## GaZn₂Sc (space group P4/mmm)
r²SCAN results
electrons per atom (filled shells, Ga 4p): 3.0
band centre from the Fermi level (filled shells, Ga 4p): -2.73 eV

## Al₃RuZr (space group Pm-3m)
r²SCAN results
electrons per atom (filled shells, Zr 4d): 3.2
band centre from the Fermi level (filled shells, Zr 4d): -2.72 eV
electrons per atom (filled shells, Ru 4d): 7.6
band centre from the Fermi level (filled shells, Ru 4d): -2.69 eV
electrons per atom (filled shells, Al 3p): 2.1
band centre from the Fermi level (filled shells, Al 3p): -3.64 eV

## V₂TbK₂RbO₈ (space group P-3m1)
r²SCAN results
electrons per atom (filled shells, V 3d): 3.0
band centre from the valence band top (filled shells, V 3d): -2.72 eV
electrons per atom (filled shells, O 2p): 4.9
band centre from the valence band top (filled shells, O 2p): -1.65 eV

## N₂H₇Zn₄P₃O₁₂ (space group P-1)
r²SCAN results
electrons per atom (filled shells, Zn 3d): 9.9
band centre from the valence band top (filled shells, Zn 3d): -3.92 eV
electrons per atom (filled shells, P 3p): 1.1
band centre from the valence band top (filled shells, P 3p): -4.97 eV
electrons per atom (filled shells, O 2p): 5.2
band centre from the valence band top (filled shells, O 2p): -2.82 eV

## Zn₄Pd₄La₃ (space group Immm)
r²SCAN results
electrons per atom (filled shells, La 5d): 2.3
band centre from the Fermi level (filled shells, La 5d): -2.47 eV
electrons per atom (filled shells, La 4f): 0.2
band centre from the Fermi level (filled shells, La 4f): -1.96 eV
electrons per atom (filled shells, Pd 4d): 9.4
band centre from the Fermi level (filled shells, Pd 4d): -3.31 eV

## Ni₅Li₃OF₁₁ (space group P1)
r²SCAN+U results
electrons per atom (filled shells, Ni 3d): 8.2
band centre from the valence band top (filled shells, Ni 3d): -3.28 eV
electrons per atom (filled shells, O 2p): 5.3
band centre from the valence band top (filled shells, O 2p): -1.80 eV
electrons per atom (filled shells, F 2p): 5.7
band centre from the valence band top (filled shells, F 2p): -4.93 eV

## NH₄TiOF₃ (space group Pma2)
r²SCAN+rVV10 results
electrons per atom (filled shells, O 2p): 4.9
band centre from the valence band top (filled shells, O 2p): -1.00 eV
electrons per atom (filled shells, F 2p): 5.6
band centre from the valence band top (filled shells, F 2p): -2.98 eV

## PtCo₂ (space group C2/m)
r²SCAN results
electrons per atom (filled shells, Co 3d): 7.7
band centre from the Fermi level (filled shells, Co 3d): -3.12 eV
electrons per atom (filled shells, Pt 5d): 9.0
band centre from the Fermi level (filled shells, Pt 5d): -3.85 eV

## Pd₉TiY₂ (space group P4/mmm)
r²SCAN results
electrons per atom (filled shells, Y 4d): 2.0
band centre from the Fermi level (filled shells, Y 4d): -2.81 eV
electrons per atom (filled shells, Ti 3d): 2.6
band centre from the Fermi level (filled shells, Ti 3d): -2.52 eV
electrons per atom (filled shells, Pd 4d): 9.3
band centre from the Fermi level (filled shells, Pd 4d): -2.79 eV

## HfCrN₂ (space group I4₁/amd)
r²SCAN results
electrons per atom (filled shells, Cr 3d): 4.5
band centre from the Fermi level (filled shells, Cr 3d): -3.14 eV
electrons per atom (filled shells, Hf 5d): 2.2
band centre from the Fermi level (filled shells, Hf 5d): -5.34 eV
electrons per atom (filled shells, N 2p): 4.2
band centre from the Fermi level (filled shells, N 2p): -5.48 eV

## Mn₂O₃F (space group Imma)
r²SCAN+U results
electrons per atom (filled shells, Mn 3d): 4.8
band centre from the valence band top (filled shells, Mn 3d): -3.97 eV
electrons per atom (filled shells, O 2p): 5.0
band centre from the valence band top (filled shells, O 2p): -3.17 eV
electrons per atom (filled shells, F 2p): 5.6
band centre from the valence band top (filled shells, F 2p): -5.16 eV

## PuCe₂S₆ (space group Immm)
r²SCAN results
electrons per atom (filled shells, S 3p): 4.4
band centre from the valence band top (filled shells, S 3p): -2.13 eV